M-phase (P21/c) Hf₀.₅Zr₀.₅O₂ (111) film with 10 layers of metal ions and vacuum on both sides, alternating Hf/Zr atomic layers, clean surfaces; r²SCAN+rVV10 (remark: this method missed its lab check); percent change in the distance between cation planes 1 and 2 with respect to the bulk (counting from the side with the higher vacuum level): -0.2 %; percent change in the distance between cation planes 2 and 3 with respect to the bulk (counting from the side with the higher vacuum level): 0.2 %; percent change in the distance between cation planes 3 and 4 with respect to the bulk (counting from the side with the higher vacuum level): 0.1 %; percent change in the distance between cation planes 4 and 5 with respect to the bulk (counting from the side with the higher vacuum level): 0.0 %; percent change in the distance between cation planes 5 and 6 with respect to the bulk (counting from the side with the higher vacuum level): 0.0 %; percent change in the distance between cation planes 6 and 7 with respect to the bulk (counting from the side with the higher vacuum level): 0.1 %
unsupported (010) thin film of polar orthorhombic HfO₂ (space group Pmn21) with a thickness of 6 metal-atom layers, 3.4 x 5.1 x 3.8 Å reference cell for hkl, uncovered surfaces; r²SCAN+rVV10 (remark: this method missed its lab check); percent change in the distance between cation planes 1 and 2 with respect to the bulk (counting inward from each surface and averaging the two): 1.1 %; percent change in the distance between cation planes 2 and 3 with respect to the bulk (counting inward from each surface and averaging the two): 0.3 %; percent change in the distance between cation planes 3 and 4 with respect to the bulk (counting inward from each surface and averaging the two): 0.4 %
M-phase (P21/c) ZrO₂ (011) film with 8 layers of metal ions and vacuum on both sides, 1 substitutional (NH)_O per 38 Å² of each surface; r²SCAN+rVV10 (remark: not checked against measurements); percent change in the distance between cation planes 1 and 2 with respect to the bulk (counting inward from each surface and averaging the two): -14.7 %; percent change in the distance between cation planes 2 and 3 with respect to the bulk (counting inward from each surface and averaging the two): 4.6 %; percent change in the distance between cation planes 3 and 4 with respect to the bulk (counting inward from each surface and averaging the two): -2.7 %; percent change in the distance between cation planes 4 and 5 with respect to the bulk (counting inward from each surface and averaging the two): 1.3 %
free-standing (0001)-cut membrane of corundum-structured Al₂O₃ (R3̄c) comprising 5 cationic layers, 4.8 x 4.8 x 13.0 Å reference cell for hkl, uncovered surfaces; r²SCAN+rVV10 (remark: this method missed its lab check); percent change in the distance between cation planes 1 and 2 with respect to the bulk (counting inward from each surface and averaging the two): -20.7 %; percent change in the distance between cation planes 2 and 3 with respect to the bulk (counting inward from each surface and averaging the two): 3.8 %
free-standing (01-11) film of 2 cation layers cut from hexagonal (P-3m1) La2O3, 3.9 x 3.9 x 6.1 Å reference cell for hkl, uncovered surfaces; r²SCAN+rVV10 (remark: this method missed its lab check); percent change in the distance between cation planes 1 and 2 with respect to the bulk (counting inward from each surface and averaging the two): -2.4 %